DFT results

Within DFT-PBEsol, a V_S⁰ center (site 1 of 2) in a sheet of W₄S₃O₅ (supercell size: 36 atoms) is found to have a distance between the outermost atomic planes of 3.422 Å, an average displacement of first-nearest-neighbor atoms away from the defect site of 0.003 Å and a maximum atomic displacement in the host lattice of 0.151 Å.